Calculated properties

compound & space group & system & method & remark & result \\
\hline
HfCp(NMe2)3 adsorbed on Si(111), with one CH3 on each top Si atom & - & coverage 0.87 per nm², intact & rev-vdW-DF2//r²SCAN+rVV10 & not checked against measurements & adsorption energy (negative if bound) -0.51 eV \\
wurtzite AlN & P63mc & As on Al's site, charge -3, spin 1/2, about C1 symmetry & HSE06 & this charge is never the stable one & net spin on all the Al atoms 0.16 electrons; net spin on all the As atoms 0.46 electrons; net spin on all the N atoms 0.38 electrons \\
γ-indium monoselenide & - & Ge$_\text{Se}$, on the 3a site with 3 In neighbours at a mean 2.65 Å & HSE06 & - & emission width at 300 K (hole capture at charge -1) 0.26 eV \\
tungsten diiodide (WI$_2$) & Cmce & - & optB88-vdW//rev-vdW-DF2 & not checked against measurements & harmonic enthalpy of formation at 298 K (from solid W and I2 gas at 1 bar) -0.472 eV/atom \\
an O vacancy in amorphous In-Ga-Zn oxide (In:Ga:Zn = 4:2:3) & - & 168-atom sample no. 2 & HISS & a learned potential made the glass; not checked against measurements & transition level below conduction band (+2/0, between each charge's most stable site) 0.14 eV \\
H at the coincidence interface of Ir(111) with two sheets of graphene & - & one solute atom per 0.83 nm², matched at 13:16 surface cells, rotated by 13.9°, graphene strained by -0.5% and -0.5% & r²SCAN+rVV10 & not checked against measurements; an idealized interface, with no sites tried inside the graphene & free-surface segregation energy from an interstitial site in bulk Ir (negative if bound) (solute on the Ir fracture surface) -1.65 eV \\
the reaction Ir(C2H4)* → Ir* + C2H4* on Ir(111) precovered with 3.9 CO per nm² & - & 1.03 nm² cell & optB88-vdW//rev-vdW-DF2 & the same calculation in rev-vdW-DF2 missed its lab check on clean surfaces' barriers; the clean surface was searched harder than the layer; DFT didn't follow the whole path & energy of the transition state less that on the clean surface, both relative to the gas 0.43 eV \\
splitting of GeF$_3$-OSiH$_3$ (model cluster for the oxide of SiGe) at its Ge–O bond by HF together with H$_3$O⁺ in aqueous medium & - & 3 further explicit waters, etchant at 1 mol/L, its parts already together, associative path & ωB97M-V/SMD//B3LYP-D4 & this method missed its lab check & electronic energy of the reactant complex relative to the separated reactants -19.7 kJ/mol; electronic energy of the first intermediate relative to the separated reactants (adduct) -88.9 kJ/mol; electronic energy of the second transition state relative to the separated reactants (Ge-O forms and H transfer) -66.4 kJ/mol; electronic energy of the second intermediate relative to the separated reactants (adduct) -102.8 kJ/mol; electronic energy of the third transition state relative to the separated reactants (H transfer) -101.5 kJ/mol; electronic energy of the third intermediate relative to the separated reactants (adduct) -111.1 kJ/mol \\
gas-phase reaction CH3N(CH3)CHO → HN(CH3)2 + CO & - & - & ωB97M-V//PBE0-D3(BJ) & this method missed its lab check on main-group barriers & activation enthalpy at 298 K (one step) 336.0 kJ/mol \\
oxygen vacancy in amorphous mixed In–Ga oxide, metal ratio In:Ga = 1:2 & - & 180-atom sample no. 1 & r²SCAN + transition-state theory & a learned potential made the glass; not checked against measurements; a lower path may be missing & activation energy of the defect's diffusivity (charge +2, 100 to 400 °C) 1.16 eV; log10 of the diffusivity's Arrhenius prefactor in cm²/s (charge +2, 100 to 400 °C) -0.4 \\
H$_2$O$_2$-induced oxidation in water of the Si–Ge linkage in a Si(SiH$_3$)$_2$(OH)–GeH$_3$ cluster representing SiGe & - & 3 further explicit waters, etchant at 1 mol/L, multistep oxidation & r²SCAN-D4/SMD//B3LYP-D4 & this method missed its lab check; in ωB97M-V/SMD it lies below a neighboring minimum, so is no barrier from that side & Gibbs energy of the first transition state relative to the separated reactants (Si-O forms and H transfer, 25 °C) 55.8 kJ/mol \\
Si$_3$Ge (space group P-4m2) with 12.5% of the Ge atoms replaced by In (1.5×10²¹ cm⁻³) & - & ordered alloy, periodic array of neutral dopants, at the undoped r2SCAN lattice, no spin-orbit coupling & r2SCAN & not checked against measurements & shift of the valence band edge on doping (aligned at the host's cores) 0.288 eV; spectral weight kept by the valence band edge 85 %; share of the valence band edge on In 10 %; shift of the conduction band edge on doping (aligned at the host's cores) 0.110 eV; spectral weight kept by the conduction band edge 96 %; share of the conduction band edge on In 5.9 % \\
gas-phase reaction Cu(dmamp)2 → Cu(dmamp) + dmamp & - & dmamp: 1-dimethylamino-2-methyl-2-propoxo & a collision-limit estimate on r²SCAN-D4//PBE0-D3(BJ) & not checked against measurements & log10 of an upper bound on the high-pressure rate constant in s⁻¹ (200 °C) -18.2; log10 of an upper bound on the high-pressure rate constant in s⁻¹ (300 °C) -11.2; log10 of an upper bound on the high-pressure rate constant in s⁻¹ (400 °C) -6.3 \\
rhodium metal (Rh) & Fm$\bar{3}$m & I$_\text{i}$, most stable site, I next to 6 Rh, I taken from I2 gas & r2SCAN & not checked against measurements; the small cell strains the interstitial, raising its energy & solution energy (without zero-point energy) 8.39 eV; solution energy (with zero-point energy) 8.43 eV \\
substrate-free ZrO$_2$ film with a thickness of 5 cation layers, cut parallel to the (111) plane of the polar Pca21 crystal & - & polar axis c, in-plane lattice relaxed, with areas as cut, bare & r²SCAN+rVV10 & not checked against measurements & mean bond length of O bound to 2 cations (at the polarization's positive face) 2.02 Å; mean Bader charge of O bound to 2 cations (at the polarization's positive face) -1.28 e; mean bond length of O bound to 3 cations (at the polarization's positive face) 2.17 Å; mean Bader charge of O bound to 3 cations (at the polarization's positive face) -1.34 e; mean bond length of O bound to 4 cations (at the polarization's positive face) 2.22 Å; mean Bader charge of O bound to 4 cations (at the polarization's positive face) -1.36 e \\
Lu(OH)$_2$(g) dissociating to Lu(OH)(g) and OH(g) & - & - & B2GP-PLYP-D3(BJ)//ωB97X-D3(BJ) & not checked against measurements & bond dissociation energy at 0 K 4.48 eV \\